c-indium(III) oxide, technetium dopant on an indium site, charge +2, spin 1, on the In site with 6 O at a mean 2.19 Å, about C2 symmetry, nucleus: In with 6 O at 2.10 to 2.37 Å, 3.41 Å from the atom with the most spin, mean of 2 alike
functional: HSE06
remark: the isotropic part lacks core polarization
principal ¹¹⁵In hyperfine value (smallest in size): 38.5 MHz
principal ¹¹⁵In hyperfine value (middle in size): 38.8 MHz
principal ¹¹⁵In hyperfine value (largest in size): 43.1 MHz

GaN(0001), with OH on three in four of the top Ga atoms and H2O on the rest, etch step *Ga + *OH + HCl(g) + H2O(g) → *Ga-Cl + H2O(g) + H2O(g) (HCl turning OH into H2O, with H2O as the proton's relay), 1.05 nm² cell
functional: rev-vdW-DF2//r2SCAN+rVV10
remark: not checked against measurements; a barrierless path may exist; a higher saddle may lie on the way; the polar slab has an unscreened field; the saddle may be that of another motion; the surface is metastable, as it has a lower form
overall barrier (largest rise from any state to a later one, desorption included): 0.97 eV

gaseous Ru(CO)4(thf), name: tetracarbonyl(tetrahydrofuran)ruthenium
functional: binary-encounter-Bethe (BEB) theory on G0W0 levels//ωB97X-D3(BJ)
remark: not checked against measurements
total electron-impact ionization cross section at 50 eV: 28.1 Å²
total electron-impact ionization cross section at 70 eV: 30.6 Å²
total electron-impact ionization cross section at 100 eV: 30.6 Å²
total electron-impact ionization cross section at 200 eV: 25.3 Å²
total electron-impact ionization cross section at 500 eV: 15.4 Å²
total electron-impact ionization cross section at 1000 eV: 9.48 Å²

perovskite BaZrO3 with 1 Ge for Zr in 8 formula units, stress-free, space group C2/m
functional: PBEsol
remark: not checked against measurements; its symmetry isn't settled
lowest zone-center optical phonon (40-atom cell, no LO-TO splitting): 8 cm-1
highest zone-center optical phonon (40-atom cell, no LO-TO splitting): 807 cm-1

reaction Ru(Me-amd)2(CO)2* → Ru(Me-amd)2(CO)* + CO* on Ru(10-15) precovered with 1.8 Me-amd per nm², 1.69 nm² cell, Me-amd: N,N'-dimethylacetamidinate
functional: harmonic transition-state theory on rev-vdW-DF2
remark: this method missed its lab check on clean surfaces' barriers; any barrier to entering the layer is left out; may be too fast, as any rise to the separated fragments isn't counted
log10 of the reaction probability per collision from the gas (300 °C, if the layer doesn't block it): 0.0

BaF2(111), reaction Ba* + 2 F* + 2 Si(CH3)3(OCH3)(g) → Ba vacancy + Ba(OCH3)2(g) + 2 SiF(CH3)3(g) at a top Ba atom (originally bonded to 7 F), 1.48 nm² cell
functional: rev-vdW-DF2//r2SCAN+rVV10
remark: r2SCAN+rVV10 missed its lab check on which materials etch
overall reaction energy per atom removed: 5.96 eV

interfacial In dangling bond backed by two P and one O, with F added, in HfO₂ on In-terminated InP(001), 1.0 Å into the InP from interface 2, the lower cation-terminated (001) face of InP against HfO2
functional: r²SCAN
remark: one site in one model; the carrier is trapped on other atoms nearby; the site was built around H, so may be tight; a lower structure may be missing; not checked against measurements
binding energy (positive if bound) relative to a free F atom (charge 0 before and after): 5.21 eV

monoclinic HfO2 in P21/c, C on O's site next to La on Hf's site, on the O site with 3 Hf neighbours at a mean 2.08 Å, net spin 1 μB at charge +2 and 2 μB at charge +1, in a metastable form at charge +1
functional: DD-r2SCAN
remark: it has rearranged away from the named sites; one charge is never the lowest (negative U); from an extrapolated curve; such barriers missed their lab check, and real ones can be far lower
classical capture barrier from the configuration-coordinate curves (electron capture at charge +2): 0.31 eV

amorphous In-Zn oxide (In:Zn = 2:1), O atom (bonded to 4 In; 3.50 Å from the defect) at interstitial H (charge -1; as a hydroxyl; nearest metals In at 2.4 Å, In at 2.5 Å, Zn at 2.6 Å, In at 2.7 Å and In at 2.8 Å)
functional: r²SCAN
remark: not checked against measurements; a learned potential made the glass; it may ionize in a larger cell; metals trap two of the electrons, and in HSE06 such forms are almost never as stable as charge +1; includes a lasting rearrangement of the glass; without the cell's charged background, about 0.2 eV higher per unit of positive charge; with the core hole its sign may differ
initial-state O 1s binding-energy shift (relative to its element's mean in the defect-free film): 0.16 eV
initial-state O 1s binding-energy shift (relative to the same atom without the defect): 0.35 eV

bare, unpassivated (101) surface of the anatase polymorph of TiO₂, C atom (in C9H21O3Ti; bonded to H, O and 2 C; C-O 1.45 Å, C-C 1.51 to 1.52 Å; one of 2 alike) of the adsorbed product of the step Ti(OiPr)4 → Ti(OiPr)3* + OiPr*, coverage 0.86 per nm²
functional: PBEsol ΔSCF on r2SCAN+rVV10 geometries
remark: its lab check passed, but had no case like this; the product may have lower forms
core-level C 1s binding energy (from the vacuum level of the adsorbate-free surface, calibrated to one measured line): 291.92 eV

hydroxylated α-Al2O3(0001), with 15.3 bridging OH per nm², band of the rock of CH3 bonded to Al (mixed with the bend of OH bonded to two Al; antisymmetric Al-C stretch of CH3 bonded to Al; the 3rd highest in wavenumber of 3 such; 7 modes per cell) at the reacting site after the step O-SiMe3* + Al2Me6 → O-Al2Me5* + SiMe4 (earlier: SiMe3(NMe2) binds at O-H and loses NMe2 as HNMe2), 1.4 nm² cell
functional: rev-vdW-DF2
remark: such values missed their lab check in r2SCAN+rVV10; the product may have lower forms; less sure, as it couples to atoms that were held
harmonic wavenumber (intensity-weighted mean): 622 cm-1

a-SiO₂ terminated by OH at an areal density of 4.1 nm⁻², band of the rock of CH3 bonded to C (mixed with the rock of CH2 bonded to C and O; the 3rd highest in wavenumber of 3 such; one mode per cell) at the reacting site after the step O-H* + SiMe3(OEt) → O-SiMe2(OEt)* + CH4, 1.5 nm² cell
functional: r2SCAN+rVV10
remark: such values missed their lab check in r2SCAN+rVV10; one small patch, and a learned potential made the glass; the product may have lower forms
harmonic wavenumber: 805 cm-1
harmonic wavenumber with D in place of H: 587 cm-1